DFT results

GaHg in P213, (001) surface, 5.7 Å film | PBE | surface energy: 0.16 J/m²
Rb2SnF6 (rubidium hexafluorostannate) in P-3m1, #164 | PBE | theoretical band gap: 5.34 eV
Pt3Al in P4/mbm, Pd substituting for Pt (site 1 of 3), 1 in 24 | PBEsol | substitution energy: 0.07 eV
NbW2S6 in Cm, #8 | PBE | density of states within about 0.2 eV of the Fermi level: 0.327 states/eV per atom